Computed values

CaGe3Ru (space group P63/mmc, No. 194) by r2SCAN meta-GGA => nearest neighbours (Ru–Ge) 2.50 Å, nearest neighbours (Ca–Ge) 3.04 Å
Ca4CuPt (space group C2/c, No. 15) by r2SCAN meta-GGA => nearest neighbours (Ca–Pt) 2.92 Å, nearest neighbours (Ca–Cu) 3.00 Å
Ca2N4PaPu (space group P2/m, No. 10) by r2SCAN meta-GGA => nearest neighbours (Pa–N) 2.31 Å, nearest neighbours (Pu–N) 2.44 Å, nearest neighbours (Ca–N) 2.52 Å
Ti2NbMn (space group P4/mmm) by r2SCAN meta-GGA => nearest neighbours (Ti–Mn) 2.54 Å, nearest neighbours (Ti–Nb) 2.93 Å
CoHfSnTc (space group F-43m, No. 216) by r2SCAN meta-GGA => nearest neighbours (Hf–Co) 2.75 Å, nearest neighbours (Hf–Tc) 2.75 Å, nearest neighbours (Tc–Sn) 2.75 Å
Ca2Ag7In12 (space group P-6) by r2SCAN meta-GGA => nearest neighbours (Ag–In) 2.75 Å, nearest neighbours (Ca–Ag) 3.30 Å
Cs2LaLuS4 (space group P-3m1, No. 164) by r2SCAN+rVV10 => nearest neighbours (Lu–S) 2.76 Å, nearest neighbours (La–S) 2.88 Å, nearest neighbours (Cs–S) 3.47 Å
In5Mg5Pd2 (space group C2/m, No. 12) by r2SCAN meta-GGA => nearest neighbours (Mg–Pd) 2.72 Å, nearest neighbours (Pd–In) 2.72 Å, nearest neighbours (In–In) 2.87 Å, nearest neighbours (Mg–In) 2.90 Å
MgPS4Tl (space group P21/m, No. 11) by r2SCAN meta-GGA => nearest neighbours (P–S) 2.03 Å, nearest neighbours (Mg–S) 2.54 Å, nearest neighbours (Tl–S) 3.15 Å
CsRhSe3U (space group Cmcm, No. 63) by r2SCAN+rVV10 => nearest neighbours (Rh–Se) 2.44 Å, nearest neighbours (U–Se) 2.80 Å, nearest neighbours (Cs–Se) 3.56 Å
BTe2Ti4 (space group I4/m, No. 87) by r2SCAN meta-GGA => nearest neighbours (B–B) 1.84 Å, nearest neighbours (Ti–B) 2.32 Å, nearest neighbours (Ti–Te) 2.83 Å
BaPt2GaSn (space group P4/nmm) by r2SCAN meta-GGA => nearest neighbours (Pt–Ga) 2.59 Å, nearest neighbours (Pt–Sn) 2.69 Å, nearest neighbours (Ba–Ga) 3.46 Å